Crystal & Space group & System & Functional & Remark & Result \\
\hline
hydroxylated monoclinic HfO2(-111), with 2.3 terminal OH, 2.3 bridging OH and 2.3 H2O per nm² & - & F atom (bonded to C; one of 6 alike) of intact adsorbed hexafluoroacetylacetone (enol), coverage 0.76 per nm² & HSE06 ΔSCF on r2SCAN+rVV10 geometries & not checked against measurements; at best metastable, as a reacted form is lower; a bond of the surface opens & ΔE$_{B}$(F 1s) vs. F bonded to C in gas-phase Hhfac, mean of 6 alike atoms -1.82 eV \\
amorphous In-Zn-O with In:Zn = 1:2 & - & O atom (neighbours Zn at 1.96 Å (which has 5 O), Zn at 1.97 Å (4 O), In at 2.13 Å (6 O), In at 2.25 Å (6 O)), pristine structure from quench run 5, 1 eV line broadening, absolute energy scale set by the measured peak of ZnO & r2SCAN with half a core hole & not checked against measurements; a learned potential made the glass & σ$_{peak}$ (O K-edge absorption, 1st of 4 peaks) 0.83 Mb; O K-edge absorption cross section at the 2nd of 4 peaks 0.95 Mb; oxygen K-edge X-ray absorption cross section at peak 3 of 4 0.85 Mb; O K-edge absorption cross section at the 4th of 4 peaks 0.90 Mb \\
α-cristobalite SiO$_{2}$(101) with a single-silanol density of 4.9 nm⁻² & - & band of the Si-O stretch of OH bonded to Si (mixed with the bend of OH bonded to Si; motion of the slab's own bonds; the lower in wavenumber of 2 such; 2 modes per cell) at the reacting site before the step O-SiMe3* + SiH2(NEt2)2 → O-SiH2(NEt2)* + SiMe3(NEt2) (earlier: SiMe3(NMe2) binds at O-H and loses NMe2 as HNMe2), supercell cross-section 1.6 nm² & r2SCAN+rVV10 & - & avg. bond length (stretching bonds) 1.631 Å; k$_{∥}$ (Cartesian, interatomic, along the bond) 26.1 eV/Å²; proportion of the band due to the named motion 55 % \\
the first transition state in the aqueous cleavage of the Sc-N bond of Sc(OH)2(H2O)-NHSc(OH)2(H2O) (a cluster model of ScN) by F⁻ & - & 3 further explicit waters, etchant at 1 mol/L, a path on which the metal first binds the new group; at this point: Sc-F forms & ωB97M-V/SMD//B3LYP-D4 & - & Sc-F WBO (bond being formed) 0.14 \\
O vacancy with added 2 Cl near the interface of SiO2 on Si(001) (model 2) & - & depth in Si = 0.8 Å, relative to interface 1 & HSE06 & one site in one model; the passivant doesn't stay bonded at the defect & net magnetic moment (spin only) in charge state -2 0.00 Bohr magnetons \\
amorphous In-Ga-Zn oxide (In:Ga:Zn = 1:3:6) & - & O atom (bonded to 1 In and 2 Ga; 3.08 Å from the defect) at an O vacancy (charge +2; the missing O was bonded to 2 Ga and 1 Zn; nearest metals Ga at 1.8 Å, Zn at 1.9 Å, Ga at 2.7 Å, In at 3.1 Å and Zn at 3.1 Å) & r2SCAN & not checked against measurements; a learned potential made the glass; without the cell's charged background, about 0.2 eV higher per unit of positive charge; with the core hole its sign may differ & O 1s XPS binding energy shift (initial-state approximation) referenced to the mean of all O sites in the defect-free film -0.16 eV; ΔE$_{B}$(O 1s, initial state) with respect to the same site in the defect-free cell -0.38 eV \\
amorphous In-Ga-Zn oxide (In:Ga:Zn = 3:2:1) & - & O atom (bonded to 2 In and 1 Ga; 3.98 Å from the defect) at interstitial H (charge +1; as a hydroxyl; nearest metals Zn at 2.3 Å, Ga at 2.4 Å, In at 2.6 Å, Ga at 3.0 Å and In at 3.0 Å) & r2SCAN & such values missed their lab check; a learned potential made the glass & C_Q (e²qQ/h) of ¹⁷O 5.43 MHz; asymmetry parameter of the nuclear quadrupole interaction 0.31 \\
the first transition state in the aqueous cleavage of the Ga-O bond of Ga(OH)2(H2O)-OZn(OH)(H2O)2 (a cluster model of an oxide of In, Ga, Zn or Sn, such as IGZO or ITO) by HF & - & 3 further explicit waters, etchant at 1 mol/L, a path on which the metal first binds the new group; at this point: Ga-F forms & B3LYP-D4/C-PCM & - & imaginary frequency magnitude 86 cm⁻¹ \\
combined attack by H$_{3}$PO$_{4}$(aq) and H$_{3}$O⁺(aq) on the SiON model cluster Si(OSiH$_{3}$)$_{2}$(NH$_{2}$)-NHSiH$_{3}$ with rupture of the Si–N bond & - & associative mechanism, 3 additional explicit waters, preformed etchant complex at 1 mol/L & LC-ωPBE-D3(BJ)/SMD//B3LYP-D4 & this method missed its lab check & G(reactant complex) − G(separated reactants) at 25 °C -18.1 kJ mol⁻¹; Gibbs free energy of the first transition state (Si-O bond formation) relative to the separated reactants at 25 °C -6.4 kJ mol⁻¹; ΔG(INT1, adduct) at 25 °C relative to separated reactants -26.7 kJ mol⁻¹; Gibbs energy ΔG of transition state 2 (transfer of hydrogen) relative to the infinitely separated reactants at 25 °C -23.7 kJ mol⁻¹; ΔG(IM2) relative to isolated reactants (adduct, T = 25 °C) -49.0 kJ mol⁻¹; G$_{rel}$ of the 3rd TS (Si-N bond-breaking step, T = 25 °C, zero at isolated reactants) -25.3 kJ mol⁻¹ \\
aqueous reaction of water with the SiGe model cluster Ge(SiH$_{3}$)(OH)$_{2}$-SiH$_{3}$ that breaks the Ge–Si bond & - & adduct-free direct route in pure H₂O, 2 explicit waters in addition to the reactants & LC-ωPBE-D3(BJ)/SMD//B3LYP-D4 & this method missed its lab check & G(reactant complex) − G(separated reactants) at 25 °C 17.4 kJ mol⁻¹; ΔG‡ of the first step (concerted Ge–O formation and Ge–Si cleavage) measured from the separated reactants at 25 °C 176.6 kJ mol⁻¹; Gibbs energy with respect to the infinitely separated reactants of the intermediate with the bond cleaved and a new group attached to the centre at 25 °C 169.2 kJ mol⁻¹; ΔG(separated reactants → product complex) at 25 °C -4.0 kJ mol⁻¹ \\
Mo(CH$_{2}$CHCHCH$_{2}$)$_{3}$(ads) on CH$_{2}$CHCHCH$_{2}$-precovered Mo(110) with a CH$_{2}$CHCHCH$_{2}$ areal density of 1.7 × 10^14 cm⁻² & - & cell cross-section 1.75 nm^2 & rev-vdW-DF2 & - & net Bader charge of the adsorbate -2.97 e; change in work function due to adsorption -0.45 eV; maximum harmonic vibrational wavenumber of the adsorbate 3036 cm⁻¹ \\
interstitial N at the coincidence interface of NiAl(110) with N-terminated wurtzite AlN(000-1) & - & one solute atom per 0.93 nm², matched at 8:11 surface cells, rotated by 12.4°, AlN strained by 3.7% and -2.7% & r2SCAN & not checked against measurements; an idealized interface, with no sites tried inside the AlN; on the faces it's nearly two separate defects; the conductor would break within itself first & E$_{seg}$^FS, interstitial solute from bulk NiAl to the NiAl fracture surface (negative = bound) -2.13 eV \\
the reaction O2* → 2 O* on Ir(100) & - & - & r2SCAN+rVV10//rev-vdW-DF2 & not checked against measurements & reaction energy at infinite separation of the adsorbed species -2.42 eV \\
amorphous In-Ga-Zn oxide (In:Ga:Zn = 1:2:1) & - & Ga atom (bonded to 4 O; to 5 O without the defect; 3.90 Å from the defect) at an O vacancy (charge 0; the missing O was bonded to 1 In and 3 Ga; nearest metals Ga at 1.4 Å, In at 2.0 Å, Ga at 2.3 Å, Ga at 2.6 Å and Ga at 3.5 Å) & r2SCAN & such values missed their lab check; a learned potential made the glass & ⁷¹Ga QCC (C_Q) 16.3 MHz; asymmetry parameter of the nuclear quadrupole interaction 0.68 \\
ZrSiO4 & I41/amd & Y on Zr's site next to a vacancy of O, in its lowest form at each charge & HSE06 & not checked against measurements & (+1/-1) charge transition level above the VBM at -1.5% hydrostatic volume change 3.629 eV; (+1/-1) charge transition level above the VBM at +1.5% hydrostatic volume change 3.702 eV; (+1/-1) charge transition level above the VBM at -2% biaxial strain in the (001) plane 3.633 eV; (+1/-1) charge transition level above the VBM at +2% biaxial strain in the (001) plane 3.682 eV; Fermi level above E$_{V}$ at which the stable charge state changes between +1 and -1, for the lowest-energy defect orientation at -1% strain under uniaxial stress along [100] 3.677 eV; Fermi level above E$_{V}$ at which the stable charge state changes between +1 and -1, for the lowest-energy defect orientation at +1% strain under uniaxial stress along [100] 3.697 eV \\
4H-SiC & P63mc & Be on Si's site, on the 2b site with 4 C neighbours at a mean 1.89 Å & HSE06 & - & off-centre displacement of the Be atom at charge 0 0.19 Å \\